DFT results

A C atom (in C10H15Sr; bonded to 3 C and Sr; one of 5 alike) of reacted Sr(C5Me5)2 (split into C10H15Sr (on O) and C10H16 (with H from the slab, with no bond to the surface)) on α-cristobalite SiO2(101) with 4.9 single silanols per nm² (coverage 0.61 per nm²) was studied in PBEsol ΔSCF on r²SCAN+rVV10 geometries (remark: its lab check passed, but had no case like this; other products may be lower), where its C 1s BE (vs. E_vac of the adsorbate-free surface, one-point calibration to experiment) equals 288.68 eV.